r2SCAN+rVV10 run on PbSe2 [Pa-3] finished: calculated energy band gap = 0.54 eV
r2SCAN+rVV10 run on In2S(0001) surface [P63/mmc] finished: work function Φ = 4.11 eV
DFT (r2SCAN) run on Ba2Zn3Se5 [Pca21] finished: calculated energy band gap = 1.26 eV
the RPA on formation and cohesion (on r2SCAN's orbitals) run on Ni6AlSi [P-6m2] finished: energy of formation from the elements within the RPA = -0.35 eV atom⁻¹, cohesive energy E_coh from ACFDT-RPA = 4.50 eV atom⁻¹
DFT (r2SCAN) run on Ta2NbMn3 [P-3m1] finished: total magnetic moment per atom = 0.00 Bohr magnetons per atom
derived from the RPA on the spins' coupling (on r2SCAN+U's orbitals) run on pyrochlore Y2V2O7 (remark: too small to rank the orders) finished: RPA stabilisation of the most favourable antiparallel state with respect to the ferromagnet = -3 meV per magnetic atom
r2SCAN+U run on La4Ti2O9 [P2/c] (remark: not an altermagnet) finished: spin polarisation of the current along its most favourable direction = 0.00 %, max. AM spin splitting = 0.00 eV, mean altermagnetic band splitting = 0.000 eV
r2SCAN+U run on TiV2O5 [Cc] finished: largest atomic magnetic moment = 1.51 μ_B, magnetization = 0.00 T, min(E_non-FM) − EFM = -21 meV per magnetic atom